Calculated properties

According to scalar-relativistic PBE0, a free pair of neutral krypton and lutetium atoms (lowest-lying state found, central collision (b = 0), energy in the centre-of-mass frame) (remark: not checked against measurements) has a minimum approach distance at an energy of 1000 eV of 0.678 Å and a minimum approach distance at an energy of 3000 eV of 0.501 Å.